Computed values

| Crystal | Space group | System | Theory | Ionization energy [eV] |
|---|---|---|---|---|
| GaAl4As3Sb2 | I-4m2 | (100) surface, 6.2 Å film | DFT-HSE06 | 5.3 |